Relaxed structures from a DFT study of interstitial O near the interface of amorphous Al2O3 on β-Ga2O3(-201)

They can include metastable forms and reference structures, such as a clean host or a free molecule. Learned potentials proposed many of the starting structures, and made any amorphous part.

A periodic cell (Al48Ga60O163), relaxed in r2SCAN:
271
Lattice="10.5862 0 0 0.3246 10.5813 0 0 0 25.3893" pbc="T T T"
Al 0.457 9.927 0.016
Ga 5.966 8.669 0.12
Ga 3.678 6.646 0.206
Ga 9.876 2.247 0.338
Ga 7.823 0.133 0.409
Ga 1.685 4.225 0.44
O 3.374 4.845 0.82
O 5.447 6.927 0.781
O 7.598 9.068 1.036
O 0.98 2.662 1.087
O 0.392 5.508 1.058
O 8.377 6.125 1.146
O 4.764 9.94 1.107
O 9.59 0.46 1.169
O 3.879 1.898 1.241
O 6.198 4 1.159
O 6.647 1.414 1.269
O 2.617 7.681 1.279
O 10.486 8.48 1.284
O 1.851 10.422 1.309
O 8.8 3.375 1.395
Ga 6.455 5.87 2.014
Ga 4.338 3.74 2.077
Ga 2.079 1.588 2.23
Ga 1.034 7.174 2.22
Ga 8.688 8.009 2.17
Ga 3.215 9.263 2.167
Ga 5.069 0.77 2.422
Ga 7.26 2.883 2.479
Ga 9.373 4.934 2.46
Ga 10.847 10.102 2.609
O 4.942 5.283 3.119
O 2.762 3.197 3.161
O 9.886 6.701 3.231
O 7.118 7.347 3.159
O 3.321 0.37 3.309
O 5.501 2.495 3.345
O 7.658 4.629 3.344
O 2.069 6.015 3.401
O 4.299 8.168 3.417
O 1.48 8.81 3.379
O 9.268 9.428 3.433
O 0.63 1.063 3.484
O 10.519 3.921 3.549
O 6.454 10.239 3.529
O 8.331 1.752 3.58
Ga 3.783 6.472 3.917
Ga 5.992 8.518 4.038
Ga 7.811 0.083 4.128
Ga 10.01 2.258 4.127
Ga 1.654 4.349 4.054
Ga 9.726 6.862 5.102
Ga 3.191 0.478 5.175
Ga 5.377 2.61 5.206
Ga 7.539 4.77 5.194
Ga 1.341 8.922 5.216
O 7.077 3.076 5.729
O 9.252 5.188 5.705
O 0.828 7.239 5.7
O 3.037 9.371 5.686
O 4.887 0.923 5.772
O 3.662 6.549 5.827
O 4.221 3.812 5.935
O 1.484 4.466 5.92
O 6.395 5.964 5.945
O 8.586 8.044 5.9
O 5.832 8.73 5.941
O 10.777 10.153 5.944
O 7.724 0.261 5.963
O 2.063 1.678 5.985
O 9.876 2.397 5.977
Ga 4.032 8.208 6.83
Ga 1.846 6.187 6.946
Ga 6.395 10.501 6.928
Ga 0.463 1.13 6.963
Ga 8.138 2.058 7.005
Ga 2.673 3.242 6.967
Ga 10.28 4.139 6.979
Ga 4.855 5.342 6.952
Ga 7.06 7.489 6.973
Ga 9.27 9.555 6.984
O 2.468 7.702 7.913
O 9.318 0.795 7.989
O 6.629 1.491 7.993
O 0.924 2.902 7.996
O 8.745 3.585 8.014
O 3.102 5.004 7.973
O 0.326 5.632 8.005
O 5.263 7.13 7.963
O 7.619 9.193 7.971
O 4.068 9.727 8.029
O 3.728 2.181 8.196
O 5.887 4.291 8.212
O 8.08 6.403 8.204
O 10.302 8.479 8.194
O 1.375 0.085 8.258
O 5.395 10.073 8.477
Ga 3.006 0.651 8.839
Ga 5.422 2.597 8.803
Ga 7.566 4.748 8.808
Ga 9.766 6.836 8.796
Ga 1.399 8.919 8.775
Ga 2.99 5.16 9.849
Ga 5.175 7.283 9.835
Ga 7.347 9.393 9.829
Ga 9.218 0.928 9.853
Ga 0.785 3.078 9.86
O 0.321 1.39 10.435
O 2.502 3.472 10.398
O 4.683 5.605 10.414
O 6.873 7.703 10.397
O 9.06 9.824 10.398
O 8.067 2.135 10.643
O 10.219 4.274 10.629
O 4.029 8.457 10.648
O 1.276 9.099 10.633
O 3.119 0.669 10.668
O 5.304 2.772 10.659
O 7.473 4.904 10.671
O 1.84 6.355 10.654
O 9.669 7.004 10.657
O 6.29 10.574 10.768
Ga 4.676 10.003 11.641
Ga 1.36 0.304 11.667
Ga 6.52 1.564 11.692
Ga 3.544 2.434 11.692
Ga 8.682 3.68 11.664
Ga 5.707 4.552 11.694
Ga 0.269 5.795 11.688
Ga 7.892 6.659 11.701
Ga 2.469 7.893 11.666
Ga 10.089 8.76 11.652
O 10.717 10.298 12.639
O 4.731 1.201 12.74
O 1.993 1.839 12.668
O 6.934 3.316 12.742
O 4.139 3.99 12.662
O 6.328 6.088 12.694
O 8.532 8.2 12.655
O 2.883 9.632 12.679
O 9.728 2.612 12.85
O 9.119 5.434 12.771
O 0.688 7.55 12.779
O 7.549 0.49 12.898
O 1.309 4.706 12.851
O 5.686 8.929 12.868
O 3.467 6.868 12.956
Ga 9.251 0.928 13.371
Ga 0.832 3.037 13.411
Ga 7.378 9.382 13.411
Ga 2.975 5.176 13.463
Ga 5.168 7.284 13.473
Al 2.798 9.749 14.448
Al 4.67 1.226 14.536
Al 6.887 3.396 14.542
Al 9.138 5.507 14.596
Al 0.565 7.656 14.596
O 6.297 1.779 15.018
O 4.453 10.168 14.96
O 8.545 3.887 15.082
O 0.19 5.986 15.112
O 1.301 0.266 15.153
O 9.106 1.009 15.207
O 0.749 2.946 15.239
O 5.667 4.548 15.211
O 2.167 8.249 15.16
O 2.884 5.064 15.271
O 8.014 6.692 15.314
O 5.332 7.382 15.32
O 7.272 9.504 15.26
O 3.528 2.326 15.366
O 9.993 8.771 15.397
Al 6.437 6.086 15.928
Al 1.862 1.735 16.023
Al 7.314 0.684 16.117
Al 4.067 3.913 16.102
Al 9.643 2.742 16.222
Al 5.569 9.063 16.165
Al 10.508 10.367 16.183
Al 1.355 5.16 16.444
Al 8.464 8.306 16.422
Al 2.346 8.315 16.966
O 5.654 0.134 17.071
O 0.121 1.391 17.138
O 7.978 2.262 17.081
O 10.469 4.191 17.192
O 8.731 10.209 17.238
O 1.508 6.788 17.345
O 6.752 8.082 17.336
O 3.954 9.052 17.265
O 2.643 4.174 17.432
O 6.937 5.25 17.394
O 1.047 9.466 17.456
O 2.616 1.044 17.555
O 5.094 3.523 17.668
O 9.314 7.197 17.701
Al 4.1 0.144 17.921
Al 6.973 3.409 18.097
Al 1.089 0.434 18.291
Al 8.216 5.945 18.361
Al 3.805 4.112 18.725
Al 0.329 7.422 18.687
Al 7.791 0.544 18.814
Al 10.213 4.104 18.924
O 8.46 4.257 18.997
Al 6.627 8.271 19.109
O 6.619 1.916 19.173
O 10.704 5.746 19.557
O 2.104 7.905 19.626
O 4.368 0.439 19.672
O 4.171 5.556 19.665
O 7.482 6.806 19.717
O 4.924 8.334 19.715
O 7.541 9.634 19.703
O 9.14 0.687 19.891
O 0.461 2.871 19.863
O 10.299 8.584 19.921
O 1.167 0.171 19.961
O 3.485 2.934 20.005
Al 3.607 7.171 20.115
Al 5.211 2.06 20.283
Al 1.937 3.062 20.822
Al 1.229 9.101 20.849
Al 4.41 9.706 20.797
Al 10.524 1.271 20.901
Al 9.052 9.603 20.859
O 5.811 3.713 20.977
Al 5.027 5.292 21.341
Al 0.326 5.817 21.304
Al 7.986 6.49 21.388
O 1.663 4.653 21.673
O 9.24 5.233 21.837
O 4.086 6.856 21.803
O 2.912 9.421 21.771
O 8.641 8.028 21.919
O 10.597 10.235 21.921
O 5.391 1.469 21.983
O 1.571 1.818 21.958
O 0.904 7.32 22
O 6.408 6.232 22.073
O 5.54 9.31 22.089
O 9.492 2.204 22.236
O 8.138 10.545 22.316
Al 6.156 0.062 22.748
Al 5.606 3.129 22.767
O 4.29 4.405 22.775
Al 5.483 7.634 22.824
Al 8.889 3.73 22.891
Al 9.257 0.638 23.209
Al 2.646 4.75 23.172
O 7.193 3.698 23.495
Al 3.105 9.401 23.558
Al 1.738 1.708 23.679
Al 0.977 7.362 23.731
Al 8.623 8.281 23.667
O 6.916 7.951 23.993
O 3.056 0.521 24.107
O 2.06 3.396 24.154
O 2.192 6.124 24.216
O 9.863 7.031 24.232
O 4.269 8.148 24.191
O 1.526 8.943 24.26
O 0.235 1.017 24.357
O 5.273 2.409 24.414
O 9.754 4.133 24.405
O 9.406 9.718 24.398
O 6.2 10.487 24.506
O 8.254 1.66 24.676
Al 4.492 0.962 25.148
Al 6.825 2.873 25.146
Al 9.577 5.647 25.285

A periodic cell (Al48Ga60O163), relaxed in r2SCAN:
271
Lattice="10.5862 0 0 0.3246 10.5813 0 0 0 25.3893" pbc="T T T"
Al 0.469 9.924 0.025
Ga 5.982 8.668 0.116
Ga 3.7 6.639 0.198
Ga 9.891 2.239 0.343
Ga 7.842 0.132 0.415
Ga 1.706 4.222 0.433
O 3.396 4.84 0.806
O 5.466 6.923 0.77
O 7.616 9.063 1.024
O 0.997 2.661 1.074
O 6.22 4.004 1.145
O 0.413 5.501 1.058
O 8.402 6.122 1.146
O 4.779 9.934 1.092
O 9.603 0.456 1.173
O 3.89 1.895 1.223
O 6.664 1.418 1.257
O 2.627 7.674 1.252
O 10.5 8.48 1.294
O 1.859 10.418 1.299
O 8.825 3.371 1.399
Ga 6.477 5.867 2.006
Ga 4.356 3.743 2.07
Ga 3.227 9.253 2.142
Ga 2.089 1.586 2.216
Ga 1.06 7.163 2.21
Ga 8.706 8.013 2.171
Ga 5.088 0.771 2.404
Ga 7.282 2.884 2.475
Ga 9.402 4.925 2.462
Ga 10.858 10.098 2.63
O 4.96 5.287 3.12
O 7.139 7.344 3.145
O 2.78 3.193 3.151
O 9.92 6.699 3.229
O 3.33 0.36 3.27
O 5.506 2.511 3.309
O 7.679 4.638 3.329
O 2.095 6.006 3.403
O 4.312 8.163 3.395
O 1.529 8.798 3.356
O 9.267 9.436 3.439
O 0.639 1.072 3.471
O 6.481 10.241 3.505
O 8.338 1.753 3.591
O 10.534 3.903 3.567
Ga 3.805 6.473 3.945
Ga 6.007 8.518 4.007
Ga 1.676 4.338 4.062
Ga 7.815 0.093 4.17
Ga 10.016 2.243 4.165
Ga 3.227 0.491 5.122
Ga 9.79 6.852 5.096
Ga 5.347 2.648 5.164
Ga 7.564 4.806 5.175
Ga 1.467 8.873 5.192
O 4.917 0.94 5.671
O 7.049 3.116 5.661
O 9.286 5.19 5.683
O 0.889 7.221 5.704
O 3.13 9.397 5.715
O 10.868 10.094 5.831
O 2.102 1.716 5.903
O 4.217 3.836 5.942
O 1.495 4.461 5.926
O 6.418 5.975 5.946
O 3.682 6.593 5.853
O 8.614 8.019 5.888
O 5.895 8.711 5.889
O 7.753 0.279 6.023
O 9.852 2.328 6.027
Ga 0.611 1.061 6.882
Ga 4.852 5.388 6.927
Ga 9.31 9.482 6.882
Ga 7.998 2.143 6.973
Ga 2.67 3.248 6.974
Ga 10.285 4.117 6.971
Ga 1.904 6.217 6.968
Ga 7.063 7.503 6.959
Ga 4.12 8.35 6.954
Ga 6.288 10.491 6.956
O 6.409 1.537 7.896
O 8.65 3.712 7.909
O 9.79 0.291 7.97
O 0.906 2.863 7.971
O 3.106 5.016 7.985
O 0.367 5.6 8.014
O 5.291 7.13 7.974
O 2.552 7.76 7.956
O 7.505 9.245 7.966
O 4.78 9.877 7.988
O 10.342 8.392 8.139
O 2.001 10.577 8.136
O 3.675 2.202 8.229
O 5.858 4.363 8.229
O 8.082 6.475 8.234
O 8.854 1.24 8.454
Ga 3.302 0.486 8.774
Ga 5.344 2.696 8.803
Ga 7.535 4.826 8.817
Ga 9.802 6.793 8.805
Ga 1.389 8.96 8.758
Ga 0.764 3.052 9.821
Ga 5.166 7.276 9.838
Ga 7.352 9.398 9.819
Ga 2.966 5.168 9.851
Ga 9.172 0.945 10.257
O 0.344 1.36 10.428
O 2.456 3.493 10.408
O 4.649 5.619 10.444
O 6.849 7.729 10.424
O 9.045 9.778 10.44
O 5.879 0.028 10.612
O 3.139 0.653 10.634
O 10.186 4.233 10.632
O 4.001 8.465 10.612
O 1.253 9.102 10.626
O 5.261 2.81 10.67
O 7.443 4.936 10.687
O 1.811 6.354 10.658
O 9.659 6.982 10.67
O 7.975 2.192 10.783
Ga 1.378 0.285 11.639
Ga 4.655 9.998 11.616
Ga 6.426 1.571 11.716
Ga 3.509 2.445 11.659
Ga 8.634 3.728 11.734
Ga 5.67 4.569 11.73
Ga 0.251 5.76 11.674
Ga 7.864 6.666 11.705
Ga 2.45 7.889 11.651
Ga 10.088 8.722 11.68
O 10.676 10.328 12.598
O 4.728 1.2 12.729
O 1.993 1.82 12.661
O 4.097 3.987 12.675
O 6.303 6.11 12.711
O 8.524 8.175 12.689
O 2.867 9.624 12.673
O 6.878 3.362 12.792
O 9.097 5.424 12.784
O 0.678 7.555 12.791
O 5.673 8.942 12.843
O 7.516 0.463 12.859
O 9.707 2.595 12.855
O 1.277 4.698 12.861
O 3.443 6.873 12.953
Ga 9.209 0.922 13.398
Ga 0.82 3.012 13.401
Ga 7.364 9.363 13.424
Ga 2.942 5.181 13.467
Ga 5.139 7.303 13.476
Al 2.78 9.75 14.444
Al 4.653 1.232 14.533
Al 6.858 3.415 14.58
Al 9.121 5.513 14.611
Al 0.553 7.656 14.607
O 4.435 10.174 14.949
O 6.281 1.781 15.019
O 1.279 0.265 15.146
O 8.53 3.893 15.094
O 10.758 5.99 15.121
O 9.074 0.999 15.217
O 0.728 2.936 15.231
O 5.639 4.567 15.239
O 2.155 8.252 15.166
O 2.859 5.07 15.274
O 7.996 6.697 15.326
O 5.312 7.4 15.32
O 7.253 9.506 15.265
O 3.511 2.331 15.364
O 9.977 8.773 15.401
Al 1.843 1.732 16.018
Al 6.415 6.108 15.953
Al 7.29 0.689 16.132
Al 4.046 3.919 16.109
Al 9.63 2.75 16.226
Al 5.549 9.072 16.17
Al 10.489 10.366 16.194
Al 8.45 8.304 16.43
Al 1.345 5.168 16.45
Al 2.333 8.322 16.973
O 5.634 0.139 17.069
O 0.101 1.391 17.136
O 7.962 2.271 17.075
O 10.467 4.19 17.194
O 8.712 10.209 17.246
O 1.493 6.794 17.345
O 6.734 8.077 17.337
O 3.94 9.062 17.265
O 2.64 4.185 17.439
O 6.924 5.254 17.407
O 1.032 9.473 17.457
O 2.598 1.049 17.552
O 5.086 3.512 17.674
O 9.303 7.197 17.705
Al 4.082 0.152 17.923
Al 6.964 3.408 18.106
Al 1.072 0.441 18.296
Al 8.212 5.941 18.369
Al 3.804 4.112 18.731
Al 0.321 7.419 18.692
Al 7.79 0.535 18.83
Al 10.212 4.1 18.927
O 8.459 4.252 18.997
Al 6.622 8.266 19.115
O 6.62 1.907 19.175
O 10.7 5.744 19.557
O 2.102 7.903 19.62
O 4.361 0.44 19.671
O 4.173 5.558 19.661
O 7.481 6.805 19.724
O 4.919 8.335 19.71
O 7.541 9.627 19.71
O 9.147 0.682 19.89
O 0.463 2.865 19.857
O 10.298 8.581 19.923
O 1.171 0.166 19.961
O 3.484 2.933 20.006
Al 3.605 7.171 20.115
Al 5.209 2.059 20.281
Al 1.936 3.058 20.822
Al 4.412 9.706 20.797
Al 10.529 1.265 20.907
Al 1.231 9.096 20.852
Al 9.056 9.597 20.869
O 5.814 3.713 20.964
Al 5.032 5.292 21.337
Al 0.329 5.815 21.305
Al 7.99 6.488 21.395
O 1.666 4.651 21.667
O 9.244 5.23 21.835
O 4.09 6.854 21.799
O 2.916 9.415 21.768
O 8.649 8.024 21.925
O 10.602 10.23 21.921
O 5.397 1.466 21.975
O 1.573 1.812 21.955
O 0.911 7.319 21.996
O 6.411 6.228 22.074
O 5.548 9.307 22.08
O 9.499 2.2 22.233
O 8.147 10.545 22.313
Al 6.164 0.06 22.742
Al 5.614 3.127 22.76
O 4.296 4.401 22.765
Al 5.489 7.633 22.822
Al 8.898 3.726 22.892
Al 9.264 0.637 23.215
Al 2.653 4.746 23.165
O 7.201 3.692 23.485
Al 3.11 9.396 23.557
Al 1.744 1.704 23.677
Al 0.988 7.359 23.73
Al 8.633 8.277 23.675
O 6.924 7.95 23.986
O 3.064 0.517 24.096
O 2.071 3.391 24.144
O 2.199 6.118 24.207
O 9.875 7.027 24.232
O 4.276 8.143 24.183
O 1.532 8.941 24.256
O 0.243 1.014 24.355
O 5.282 2.407 24.404
O 9.765 4.132 24.4
O 9.418 9.715 24.398
O 6.207 10.486 24.496
O 8.268 1.658 24.672
Al 4.499 0.959 25.136
Al 6.832 2.867 25.14
Al 9.594 5.642 25.286

A periodic cell (Al48Ga60O163, charge +1, net moment 1 μB), relaxed in r2SCAN:
271
Lattice="10.5862 0 0 0.3246 10.5813 0 0 0 25.3893" pbc="T T T"
Al 0.467 9.934 0.009
Ga 5.976 8.668 0.112
Ga 3.683 6.649 0.195
Ga 9.884 2.255 0.326
Ga 7.834 0.13 0.407
Ga 1.694 4.232 0.423
O 3.381 4.849 0.822
O 5.45 6.93 0.783
O 7.601 9.07 1.048
O 0.989 2.67 1.083
O 0.4 5.512 1.065
O 4.776 9.937 1.104
O 9.597 0.462 1.175
O 3.891 1.9 1.232
O 6.214 4.001 1.156
O 8.387 6.112 1.152
O 6.659 1.409 1.279
O 2.615 7.678 1.272
O 10.485 8.486 1.305
O 1.86 10.418 1.294
O 8.826 3.36 1.427
Ga 6.461 5.861 1.997
Ga 4.345 3.747 2.071
Ga 3.218 9.263 2.14
Ga 2.095 1.586 2.199
Ga 1.041 7.173 2.219
Ga 8.698 8.012 2.169
Ga 5.087 0.771 2.405
Ga 7.277 2.875 2.474
Ga 9.38 4.938 2.464
Ga 10.845 10.093 2.607
O 4.948 5.291 3.125
O 7.138 7.329 3.146
O 2.778 3.191 3.163
O 9.893 6.711 3.245
O 3.333 0.369 3.283
O 5.515 2.506 3.338
O 7.671 4.609 3.36
O 2.073 6.029 3.415
O 4.29 8.178 3.403
O 1.492 8.82 3.388
O 0.655 1.05 3.466
O 9.266 9.435 3.471
O 6.46 10.247 3.544
O 8.328 1.758 3.634
O 10.531 3.932 3.554
Ga 3.787 6.486 3.923
Ga 1.669 4.353 4.034
Ga 5.999 8.506 3.964
Ga 10.042 2.252 4.076
Ga 7.806 0.089 4.172
Ga 3.186 0.503 5.126
Ga 9.74 6.899 5.108
Ga 5.375 2.635 5.184
Ga 7.566 4.751 5.199
Ga 1.366 8.952 5.221
O 4.883 0.949 5.734
O 9.268 5.219 5.708
O 0.836 7.281 5.732
O 3.055 9.417 5.734
O 7.065 3.067 5.795
O 3.656 6.6 5.846
O 2.057 1.702 5.927
O 9.941 2.392 5.935
O 4.218 3.825 5.935
O 1.492 4.502 5.908
O 6.409 5.942 5.931
O 5.863 8.657 5.862
O 7.644 0.31 6.048
O 8.595 8.067 5.953
O 10.774 10.162 5.964
Ga 6.202 10.309 6.837
Ga 8.304 2.052 6.862
Ga 2.634 3.256 6.916
Ga 4.836 5.393 6.904
Ga 1.894 6.238 6.939
Ga 4.054 8.314 6.933
Ga 0.545 1.106 6.978
Ga 10.326 4.187 6.963
Ga 7.062 7.443 6.964
Ga 9.244 9.577 7.012
O 4.683 9.842 7.943
O 9.377 0.768 7.989
O 0.911 2.905 7.968
O 8.792 3.61 7.955
O 3.111 5.017 7.982
O 0.372 5.669 8.007
O 5.278 7.119 7.958
O 2.518 7.752 7.964
O 7.451 9.244 7.988
O 1.554 0.026 8.202
O 5.956 1.239 8.247
O 3.583 2.195 8.192
O 5.867 4.335 8.181
O 8.083 6.391 8.213
O 10.27 8.5 8.219
O 7.07 1.95 8.42
Ga 3.243 0.463 8.767
Ga 7.584 4.71 8.794
Ga 9.774 6.827 8.801
Ga 1.378 8.936 8.783
Ga 5.033 2.935 8.945
Ga 0.822 3.056 9.837
Ga 5.173 7.242 9.835
Ga 9.252 0.896 9.867
Ga 2.95 5.2 9.857
Ga 7.362 9.345 9.87
O 0.359 1.361 10.384
O 2.535 3.483 10.391
O 4.675 5.562 10.412
O 6.87 7.664 10.401
O 9.064 9.794 10.388
O 3.151 0.641 10.62
O 10.236 4.239 10.619
O 4.015 8.44 10.605
O 1.264 9.096 10.633
O 6.218 10.569 10.629
O 8.099 2.07 10.698
O 5.279 2.796 10.725
O 7.473 4.86 10.657
O 1.809 6.372 10.654
O 9.664 6.982 10.659
Ga 1.369 0.284 11.63
Ga 4.654 9.984 11.63
Ga 6.505 1.52 11.684
Ga 3.529 2.428 11.732
Ga 8.689 3.662 11.67
Ga 0.259 5.769 11.692
Ga 7.899 6.628 11.701
Ga 2.461 7.888 11.67
Ga 10.093 8.738 11.673
Ga 5.701 4.542 11.757
O 1.985 1.815 12.643
O 8.529 8.175 12.649
O 10.711 10.3 12.61
O 4.743 1.173 12.725
O 6.935 3.293 12.744
O 4.127 3.977 12.704
O 6.332 6.08 12.696
O 2.885 9.617 12.664
O 9.732 2.586 12.841
O 1.313 4.683 12.839
O 9.12 5.409 12.764
O 0.688 7.54 12.784
O 5.696 8.91 12.823
O 7.536 0.435 12.854
O 3.473 6.852 12.934
Ga 9.232 0.907 13.361
Ga 0.83 3.015 13.411
Ga 7.377 9.342 13.431
Ga 2.961 5.175 13.482
Ga 5.165 7.28 13.473
Al 2.796 9.735 14.443
Al 4.678 1.202 14.537
Al 6.894 3.377 14.552
Al 9.14 5.494 14.6
Al 0.566 7.641 14.608
O 4.457 10.142 14.936
O 6.306 1.754 15
O 1.301 0.257 15.137
O 8.555 3.871 15.07
O 0.194 5.968 15.105
O 9.095 0.985 15.191
O 0.753 2.933 15.233
O 5.673 4.532 15.207
O 2.171 8.235 15.156
O 2.885 5.061 15.282
O 8.013 6.679 15.305
O 5.335 7.371 15.312
O 7.269 9.485 15.263
O 3.531 2.309 15.353
O 9.988 8.757 15.393
Al 6.439 6.073 15.929
Al 1.863 1.719 16.019
Al 7.311 0.674 16.122
Al 4.069 3.896 16.102
Al 9.644 2.734 16.221
Al 5.564 9.049 16.171
Al 10.504 10.355 16.178
Al 8.463 8.293 16.43
Al 1.358 5.147 16.453
Al 2.346 8.304 16.969
O 5.645 0.127 17.056
O 0.117 1.377 17.125
O 7.974 2.258 17.061
O 10.471 4.177 17.189
O 8.726 10.199 17.237
O 1.503 6.777 17.339
O 6.748 8.068 17.335
O 3.954 9.044 17.258
O 2.644 4.154 17.431
O 6.942 5.237 17.391
O 1.046 9.458 17.446
O 2.613 1.032 17.548
O 5.097 3.51 17.662
O 9.313 7.183 17.698
Al 4.098 0.136 17.92
Al 6.976 3.396 18.095
Al 1.084 0.424 18.287
Al 8.219 5.928 18.364
Al 3.81 4.1 18.723
Al 0.328 7.407 18.687
Al 7.793 0.523 18.824
Al 10.215 4.088 18.922
O 8.463 4.239 18.994
Al 6.627 8.253 19.112
O 6.624 1.899 19.165
O 10.701 5.733 19.553
O 2.106 7.893 19.616
O 4.372 0.428 19.669
O 4.175 5.546 19.659
O 7.485 6.79 19.718
O 4.925 8.323 19.713
O 7.543 9.616 19.706
O 9.144 0.672 19.892
O 0.466 2.854 19.856
O 10.302 8.571 19.918
O 1.17 0.158 19.955
O 3.492 2.921 20.001
Al 3.608 7.16 20.112
Al 5.216 2.049 20.278
Al 1.943 3.049 20.815
Al 1.234 9.089 20.843
Al 4.413 9.695 20.794
Al 10.531 1.259 20.898
Al 9.058 9.586 20.86
O 5.819 3.704 20.967
Al 5.034 5.283 21.334
Al 0.332 5.805 21.299
Al 7.991 6.477 21.39
O 1.668 4.642 21.664
O 9.248 5.223 21.841
O 4.088 6.844 21.801
O 2.914 9.409 21.765
O 8.648 8.015 21.919
O 10.603 10.223 21.921
O 5.4 1.46 21.978
O 1.575 1.806 21.952
O 0.91 7.308 21.995
O 6.412 6.223 22.074
O 5.54 9.301 22.09
O 9.498 2.194 22.236
O 8.145 10.528 22.32
Al 6.161 0.052 22.743
Al 5.613 3.122 22.756
O 4.297 4.395 22.767
Al 5.486 7.623 22.82
Al 8.896 3.721 22.89
Al 9.263 0.629 23.203
Al 2.654 4.744 23.16
O 7.199 3.693 23.488
Al 3.107 9.393 23.551
Al 1.744 1.703 23.671
Al 0.982 7.356 23.726
Al 8.629 8.28 23.663
O 6.922 7.947 23.992
O 3.06 0.514 24.101
O 2.067 3.391 24.146
O 2.192 6.111 24.215
O 9.868 7.029 24.236
O 4.27 8.138 24.191
O 1.528 8.936 24.258
O 0.24 1.016 24.356
O 5.278 2.407 24.408
O 9.755 4.119 24.417
O 9.411 9.716 24.405
O 6.209 10.485 24.505
O 8.258 1.662 24.682
Al 4.495 0.96 25.133
Al 6.828 2.873 25.132
Al 9.586 5.644 25.284
